Calculations on the reaction I(g) → I(surface) on I-covered Al(100) at a coverage of 6.3 I atoms/nm², starting from the clean surface (surface area of 1.27 nm² per cell) with rev-vdW-DF2//r2SCAN+rVV10 (remark: r2SCAN+rVV10 missed its lab check; a rebuilt layer, which a real surface needn't reach) yield a mean reaction energy between zero coverage and this coverage of -2.61 eV.